Computed values

With ωB97X-D3(BJ), we obtain for gaseous NbF4(NEtMe)⁺ (doublet, cation of: (ethylmethylamido)tetrafluoroniobium) (remark: the ion is at best metastable) a maximum F–Nb–N valence angle of 131 degrees.